Simulation summary

Formula; Symmetry; Case; Functional; Remark; Result
Pb4SSe2Te; Cccm, orthorhombic; -; mBJ; doubtful; harmonic mean of the directional hole effective masses 0.144 m0
NaLiNb2Se4; P-3m1, trigonal; -; PBEsol; without LO-TO splitting; top zone-centre optical mode 368 cm^-1
La3Li2Sn2; Immm, orthorhombic; on the lattice of La3Zn2Sn2; r2SCAN; -; "mean distance to the closest neighbouring atom 2.928 Å; mean Li-site bond distance (CN = 3) 2.639 Å"
ScAu2Sn; R-3m; -; BEEF-vdW; -; density of electronic states g(E) within roughly 0.4 eV on either side of the Fermi level 0.378 states/eV per atom